First-principles data

Ga2Al2N3As (space group Cmm2)
functional: LDA
ΔEf: -0.7 eV atom⁻¹

Zr2CdC (space group P6_3/mmc), on the lattice of Zr2InC
functional: MS2
near-Fermi-level density of states (DOS, window half-width ≈ 0.2 eV): 0.688 states/eV per atom

ordered Mg0.25Hg0.25Zn0.5Te (space group P3m1)
functional: r2SCAN
ΔEf: -0.6 eV atom⁻¹

NiRhAl2 (space group I-4m2)
functional: HSE06
lowest Γ-point phonon frequency excluding acoustic modes (imaginary reported as negative): 127.3 cm⁻¹

Ag2TiS3 (space group Cc)
functional: PET-OMAD-S (machine-learned potential)
bulk modulus K: 35 GPa

MgHfZnGa (space group Pmmm), on the lattice of MgTiZnGa
functional: PET-OMat-S (machine-learned potential)
remark: without LO-TO splitting
highest Γ-point phonon frequency: 322 cm⁻¹

Ti2NbAl5 (space group Pmmm)
functional: r2SCAN
near-Fermi-level density of states (DOS, window half-width ≈ 0.2 eV): 0.394 states/eV per atom
Hill-averaged shear modulus GH: 88.42 GPa
Hill-averaged Young's modulus: 215.1 GPa
Poisson's ratio (Hill): 0.216
aggregate compressional wave velocity VP: 7.613 km s⁻¹
S-wave velocity of the polycrystalline material: 4.580 km s⁻¹

orthorhombic NiGe
functional: MACE-MPA-0 (machine-learned potential)
remark: without LO-TO splitting
highest Γ-point phonon frequency: 251 cm⁻¹

LiCa2PSe (space group P4/mmm)
functional: r2SCAN
unit-cell edge length a: 5.414 angstrom
lattice parameter c: 4.469 angstrom
ρ: 2.497 g/cc
average nearest-neighbor distance: 2.679 angstrom
mean separation ⟨d⟩ between phosphorus and its 2 closest neighbors: 2.235 angstrom

BaMg (space group P4/mmm)
functional: PBEsol
300 K lattice-scattering resistivity in the basal plane: 28.03 μΩ-cm
ρc (phonon-limited, 300 K): 28.24 μΩ-cm
electron-phonon mass enhancement parameter λ: 0.363
electronic MFP λe (T = 300 K): 6.426 nm

Cu2ZrSe3 (space group C2/m)
functional: HSE06
computed electronic band gap: 1.1 eV

Zn2PdNi (space group P4/mmm)
functional: HSE06
bulk modulus K: 148 GPa

Sr2Ca2Pb2P2BiSb (space group Cm)
functional: HSE06
ρ: 5.392 g/cc
average nearest-neighbor distance: 2.913 angstrom
unit-cell edge length a: 17.15 angstrom
lattice parameter b: 4.511 angstrom
lattice parameter c: 8.459 angstrom
interaxial angle β in the conventional cell: 90.05 deg

RbNaZnO2 (space group I4mm)
functional: r2SCAN
electron effective mass: 0.55 m0

CuTi2Sb2P (space group Cm)
functional: r2SCAN
computed electronic band gap: 0.0 eV

Ge9Si5 (space group R3m)
functional: LDA
remark: doubtful: it includes the strain energy of another functional's geometry
ΔEf: 0.0 eV atom⁻¹